Simulation summary

trigonal B$_2$La$_3$Pt$_9$Zn [P-3m1], chlorine substitutional on boron ($\mathrm{Cl_{B}}$), 1 in 4
functional: PBEsol
electronic density of states near the Fermi level (within about 0.4 eV): 0.270 states/eV per atom

monoclinic Cu$_4$Si$_4$Zr$_3$ [C2/m], tantalum substitutional on zirconium ($\mathrm{Ta_{Zr}}$) (12-fold site), 1 in 9
functional: PBEsol
electronic density of states near the Fermi level (within about 0.4 eV): 0.434 states/eV per atom

tetragonal B$_2$Fe$_5$Si [I4/mcm]
functional: HSE06
electronic density of states near the Fermi level (within about 0.4 eV): 0.272 states/eV per atom
degree of spin polarisation around E$_F$: -28.16 %
highest spin moment of any atom: 2.922 Bohr magnetons

Y4Cu2ZnGa [R-3m], Sn substituting for Ga, 1 in 4
functional: HSE06
electronic density of states near the Fermi level (within about 0.4 eV): 0.537 states/eV per atom

monoclinic CuInY$_4$ [P2$_1$/m], strontium substitutional on yttrium ($\mathrm{Sr_{Y}}$) (12-fold site), 1 in 16
functional: r2SCAN
electronic density of states near the Fermi level (within about 0.4 eV): 0.872 states/eV per atom

trigonal Ba$_3$Fe$_2$InO$_9$ [P-3m1], aluminum substitutional on iron ($\mathrm{Al_{Fe}}$), 1 in 4
functional: PBEsol
electronic density of states near the Fermi level (within about 0.4 eV): 0.333 states/eV per atom
degree of spin polarisation around E$_F$: -10.11 %
cell spin magnetic moment: 9.465 Bohr magnetons
highest spin moment of any atom: 2.351 Bohr magnetons

hexagonal B$_2$Ir$_3$U [P6/mmm]
functional: HSE06
electronic density of states near the Fermi level (within about 0.4 eV): 0.239 states/eV per atom
degree of spin polarisation around E$_F$: 9.30 %
highest spin moment of any atom: 2.068 Bohr magnetons

trigonal TaSi$_2$ (tantalum disilicide) [P3$_1$12], aluminum substitutional on tantalum ($\mathrm{Al_{Ta}}$), 1 in 9
functional: HSEsol
remark: doubtful: the average over energy may be far from the value at the Fermi level itself, and can even change the other way
electronic density of states near the Fermi level (within about 0.4 eV): 0.229 states/eV per atom

monoclinic SSnTe [C2], neutral sulfur vacancy ($\mathrm{V_{S}}$) (site 2 of 2), 24-atom cell
functional: HSE06
electronic density of states near the Fermi level (within about 0.4 eV): 0.176 states/eV per atom

SrCd2Ge2 [I4/mmm]
functional: PBEsol
electronic density of states near the Fermi level (within about 0.4 eV): 0.366 states/eV per atom

tetragonal B$_2$GeIr$_5$Mg$_2$ [P4/mbm], phosphorus substitutional on boron ($\mathrm{P_{B}}$), 1 in 8
functional: r2SCAN
electronic density of states near the Fermi level (within about 0.4 eV): 0.202 states/eV per atom

Fr2WF6 [Fm-3m], Sb substituting for W, 1 in 4
functional: r2SCAN
electronic density of states near the Fermi level (within about 0.4 eV): 0.701 states/eV per atom

Hf2AsP [P63/mmc], neutral As-on-P antisite, 32-atom cell
functional: rVV10
electronic density of states near the Fermi level (within about 0.4 eV): 0.259 states/eV per atom

tetragonal As$_2$BaPt$_2$ [I4/mmm]
functional: HSE12
electronic density of states near the Fermi level (within about 0.4 eV): 0.281 states/eV per atom

Hf5CuZn4 [P4/mmm], neutral Zn vacancy (site 1 of 2), 40-atom cell
functional: r2SCAN
electronic density of states near the Fermi level (within about 0.4 eV): 0.714 states/eV per atom

rhombohedral Ag$_2$Ca$_3$Zn$_7$ [R-3m]
functional: LDA
electronic density of states near the Fermi level (within about 0.4 eV): 0.469 states/eV per atom

rhombohedral Mg$_4$MnN$_8$Ta$_3$ [R-3m], fluorine substitutional on nitrogen ($\mathrm{F_{N}}$) (next to 3 Mg and 3 Ta), 1 in 16
functional: r2SCAN
electronic density of states near the Fermi level (within about 0.4 eV): 0.256 states/eV per atom
degree of spin polarisation around E$_F$: 22.59 %
cell spin magnetic moment: 9.676 Bohr magnetons
highest spin moment of any atom: 3.984 Bohr magnetons

rhombohedral Fe$_8$Hf$_3$V [R3m], neutral vanadium-on-hafnium antisite defect (next to 12 Fe and 4 Hf), 36-atom cell
functional: r2SCAN
remark: doubtful
electronic density of states near the Fermi level (within about 0.4 eV): 0.714 states/eV per atom
degree of spin polarisation around E$_F$: -32.58 %
cell spin magnetic moment: 40.77 Bohr magnetons
highest spin moment of any atom: 2.521 Bohr magnetons

tetragonal Nb$_4$NiP [P4/mcc]
functional: SCAN+rVV10
electronic density of states near the Fermi level (within about 0.4 eV): 0.785 states/eV per atom

tetragonal La$_2$O$_2$Sn$_3$Y$_4$ [I4/mmm], neutral oxygen vacancy ($\mathrm{V_{O}}$), 33-atom cell
functional: PBEsol
remark: doubtful: the average over energy may be far from the value at the Fermi level itself, and can even change the other way
electronic density of states near the Fermi level (within about 0.4 eV): 0.636 states/eV per atom

NbMo2Pt4Al4 [Cm]
functional: LDA
remark: doubtful: the average over energy may be far from the value at the Fermi level itself, and can even change the other way
electronic density of states near the Fermi level (within about 0.4 eV): 0.607 states/eV per atom

monoclinic Al$_3$BaMg$_9$ [C2/m]
functional: r²SCAN+SOC
electronic density of states near the Fermi level (within about 0.4 eV): 0.389 states/eV per atom

monoclinic O$_8$Ti$_4$V [C2/m], neutral titanium vacancy ($\mathrm{Vac_{Ti}}$) (site 3 of 3), 26-atom cell
functional: PBEsol
electronic density of states near the Fermi level (within about 0.4 eV): 0.325 states/eV per atom
cell spin magnetic moment: 0.000 Bohr magnetons
highest spin moment of any atom: 0.000 Bohr magnetons
degree of spin polarisation around E$_F$: 9.83 %

tetragonal Pt$_2$SrZr$_2$ [I4/mmm], neutral strontium interstitial ($\mathrm{Sr_{i}}$), 25-atom cell
functional: r²SCAN+D3(BJ)+SOC
remark: doubtful: the average over energy may be far from the value at the Fermi level itself, and can even change the other way
electronic density of states near the Fermi level (within about 0.4 eV): 0.557 states/eV per atom